Interstitial N (Nᵢ) in GaAl₃N₄ (P4̄3m) was studied in r²SCAN with HSE06 band edges (remark: further charges may be stable), where its unpaired electrons (charge +3) equals 0.00, its unpaired electrons (charge +2) equals 1, its unpaired electrons (charge +1) equals 2, its unpaired electrons (charge 0) equals 1 and its unpaired electrons (charge -1) equals 0.00.
Within r²SCAN+rVV10 with HSE06 band edges, a F substitutional on Se (F_Se) in β-gallium(II) selenide (P6₃/mmc) (in the growth that favours it most) is found to have a formation energy with Fermi level in mid gap of 1.68 eV.
An O vacancy (V_O) in SnGeO₄ (I4₁md) (site 8b at 0 0.19 0.73) was studied in DD-RSH-CAM (remark: further charges may be stable), where its transition level above valence band (+2/0) equals 3.69 eV and its transition level below conduction band (+2/0) equals 0.67 eV.
Within r²SCAN+rVV10 with HSE06 band edges, a Si vacancy (V_Si) in silicon diselenide (SiSe₂) (P2₁/c) (site 4e at 0.16 0.15 0.28) (remark: further charges may be stable) is found to have a unpaired electrons (charge 0) of 0.00, a unpaired electrons (charge -1) of 1 and a unpaired electrons (charge -2) of 0.00.
The (001) surface of Y5Cu3 (P4/mmm) (ending in Y over Cu and Y) was studied in DFT-r2SCAN, where its mean surface energy equals 0.90 J/m² and its mean tensile surface stress averaged over directions equals 0.4 N/m.
A neutral Hf vacancy (V_Hf) in Ca₂HfO₄ (Pbam) (Hf-rich) was studied in DFT-r2SCAN, where its unrelaxed formation energy equals 17.78 eV and its change of net moment equals 2 μB.
the Zr₅Sn₃ (0001) surface (P6₃/mcm) (terminated by Zr₃Sn₃ over 2 Zr and, on the other side, terminated by 2 Zr over Zr₃Sn₃) was studied in DFT-r2SCAN, where its mean surface energy equals 1.61 J/m² and its mean tensile surface stress averaged over directions equals 1.6 N/m.
Zn in an interstitial position (Znᵢ) in cubic scandia (Ia3̄) was studied in DD-RSH-CAM, where its transition level above valence band (+2/0) equals 5.57 eV, its transition level below conduction band (+2/0) equals 1.71 eV, its transition level above valence band (0/-1) equals 6.36 eV, its transition level below conduction band (0/-1) equals 0.92 eV, its transition level above valence band (-1/-2) equals 6.39 eV and its transition level below conduction band (-1/-2) equals 0.89 eV.
Within DFT-r2SCAN, the Bi₄Ru₂O₁₁ (001) surface (P1̄) (terminated by half a layer of O over O) is found to have a work function of 5.33 eV.
A small electron polaron in Ag₂In₂SeS₃ (C2) was studied in r²SCAN+rVV10 (remark: no self-trapped carrier was found), where its trapping energy equals 0.00 eV.
Within r²SCAN with HSE06 band edges, a Ru substitutional on Zn (Ru_Zn) in cubic zinc(II) selenide is found to have an emission width at 300 K (electron capture at charge +1) of 0.30 eV.
A neutral O vacancy (V_O) in La₂MnAgAs₂O₂ (P4̄m2) (site 1d at 0 0 0.5, O-rich) was studied in DFT-r2SCAN, where its unrelaxed formation energy equals 5.58 eV and its change of net moment equals 2 μB.